DFT results

| Crystal | Space group | System | lab value | Theory | Remark | Result |
|---|---|---|---|---|---|---|
| CuPt-type In₀.₅Al₀.₅P | - | - | - | PBE | doubtful: it includes the strain energy of another functional's geometry | ΔH_f -0.44 eV/atom |
| SiGeAs₂O | No. 4 | - | - | HSE06 | doubtful: it includes the strain energy of another functional's geometry | mixing enthalpy with respect to Cmc21 Si₂As₂O and Cmc21 Ge₂As₂O -8.125 meV per atom |
| Sn₂Ge₄Se₃Te₃ | No. 8 | - | - | PBE | - | calculated lowest direct band-gap energy E_dir 0.244 eV |
| PbBrI | No. 156 | nanosheet, 2-layer-thick film | - | LDA | doubtful | ionization potential 6.38 eV |
| AlB₃P₂As₂ | No. 160 | Se on the As site (3-fold site), 1 out of 8 | - | PBEsol | doubtful: it includes the strain energy of another functional's geometry | ΔE_sub 1.16 eV |
| CdGeN₂ (112̄0) | No. 156 | t_film = 6.6 Å | - | PET-OMat-S (machine-learned potential) | - | γ_surf 0.55 J m-2 |
| Ge3SiO8 | C2/m | neutral Ge vacancy (site 2 of 2), 36-atom cell | - | PBEsol | doubtful: the moment doesn't fit the electron count, so bands are partly filled on this k-mesh | calculated maximum gap around the Fermi energy 2.337 eV; calculated E_gap (HOMO-LUMO) 0.000 eV |
| Sb | - | (0001) slab, ~15 Å thick, outermost Sb replaced by As | - | PBEsol | - | mean density of states in a window of roughly ±0.2 eV centred on E_F 0.158 states/eV per atom |
| MgCdSn2O6 | R3 | Al substituting for Sn (site 1 of 2), 25% Al | - | r2SCAN | - | calculated maximum gap around the Fermi energy 2.591 eV; calculated E_gap (HOMO-LUMO) 0.000 eV |
| wurtzite ZnSe (101̄0) | - | t_film = 3.5 Å | ZnSe (F-43m): ionisation energy 6.82 eV (vacuum-cleaved surface) | r2SCAN | - | ionization potential 5.96 eV |
| ordered Cd₀.₆Zn₀.₄S₀.₈Se₀.₂ | No. 8 | - | - | PBE | - | calculated maximum gap around the Fermi energy 0.610 eV; calculated E_gap (HOMO-LUMO) 0.610 eV |
| YSc₂In₂N₅ | No. 71 | - | - | PBE | - | harmonic mean of the directional hole effective masses 0.429 m_e |
| GaN | - | (10-10) film, about 14 Å thick, with Al for the outermost Ga | - | PBEsol | - | ionization potential 5.50 eV |
| ordered Ge₀.₇Si₀.₃ | No. 8 | As on the Si site (site 2 of 3), 1 out of 9 | - | PBE | - | a 6.997 Å; unit-cell edge length b 4.037 Å; c lattice constant 16.52 Å; average bond length at the dopant site (4 nearest neighbors) 2.529 Å; relative change in mean atomic volume 1.352 % |
| TiVCo₂Si₂ (100) | No. 31 | t_film = 7.2 Å | - | LDA | doubtful: it includes the strain energy of another functional's geometry | γ_surf 3.26 J m-2 |
| Sb2S3 | R-3m | sheet, 2 layers | - | PBE+D3(BJ) | - | electron effective mass m* 0.15 m_e |
| Hf₂ZrSi₃N₈ | No. 1 | - | - | PBEsol | - | density ρ 6.630 g/cm^3; average nearest-neighbor distance 1.805 Å; a 5.723 Å; unit-cell edge length b 5.726 Å; c lattice constant 5.751 Å; average distance from Zr to its 4 nearest neighbors 2.098 Å |
| WMo3N4 | Fmm2 | C substituting for N (next to 5 Mo and 1 W), 1 in 12 | - | PBE | - | mean density of states in a window of roughly ±0.4 eV centred on E_F 0.501 states/eV per atom |
| B20 MnSi (001) | - | t_film = 9.0 Å | - | PBE | - | electron work function 4.26 eV |
| MgHf₂O₅ (001) | No. 63 | t_film = 10.4 Å | - | r2SCAN | - | average nearest-neighbor distance 1.954 Å; slab thickness between the outermost nuclei 9.300 Å; shortest interatomic distance 1.831 Å |
| Be₃CuO₄ | No. 38 | F on the O site (next to 4 Be), 1 out of 16 | - | PBE | - | total magnetization of the cell 2.995 Bohr magnetons; largest single-site spin moment (m_max) 0.480 Bohr magnetons |
| Li₂O (111) | No. 225 | t_film = 5.3 Å | - | GLLB-SC | - | calculated lowest direct band-gap energy E_dir 7.553 eV |
| ordered PbS₀.₅Se₀.₅ (112̄0) | No. 156 | t_film = 10.1 Å | - | HSE06@PBE | - | electron affinity (EA) 2.77 eV |
| Lu₂Sc₃N₅ | No. 71 | - | - | PBE | doubtful: the gap is so narrow that the bands may be crossed or inverted | calculated lowest direct band-gap energy E_dir 0.627 eV |